DFT results

r2SCAN+rVV10 shifted to the HSE06 gap predicts that InCaCsS3 in Cmcm, orthorhombic has a direct absorption onset at α = 1 μm⁻¹ of 3.16 eV, a calculated blueshift of the absorption onset from the bandgap of 0.09 eV, a direct absorption onset at α = 10 μm⁻¹ of 4.62 eV, a linear absorption coefficient (direct transitions, 589 nm) of 0.00 per μm and an ideal solar cell efficiency η (thickness L = 0.5 μm, direct absorption) of 3.1 %. r2SCAN shifted to the HSE06 gap predicts that Hg2PbSrF8 in I-4m2, tetragonal has a direct absorption onset at α = 1 μm⁻¹ of 4.41 eV, a calculated blueshift of the absorption onset from the bandgap of 0.69 eV, a direct absorption onset at α = 10 μm⁻¹ of 4.41 eV, a linear absorption coefficient (direct transitions, 589 nm) of 0.00 per μm and an ideal solar cell efficiency η (thickness L = 0.5 μm, direct absorption) of 0.0 %. r2SCAN shifted to the HSE06 gap predicts that NbCa2N3 in Cmce, orthorhombic has a direct absorption onset at α = 1 μm⁻¹ of 2.83 eV, a calculated blueshift of the absorption onset from the bandgap of 0.02 eV, a direct absorption onset at α = 10 μm⁻¹ of 3.69 eV, a linear absorption coefficient (direct transitions, 589 nm) of 0.00 per μm and an ideal solar cell efficiency η (thickness L = 0.5 μm, direct absorption) of 6.5 %. r2SCAN+rVV10 shifted to the HSE06 gap gives LuBa2S3Br in P4/nmm, tetragonal a direct absorption onset at α = 1 μm⁻¹ of 3.56 eV, a calculated blueshift of the absorption onset from the bandgap of 0.25 eV, a direct absorption onset at α = 10 μm⁻¹ of 4.42 eV, a linear absorption coefficient (direct transitions, 589 nm) of 0.00 per μm and an ideal solar cell efficiency η (thickness L = 0.5 μm, direct absorption) of 0.9 %.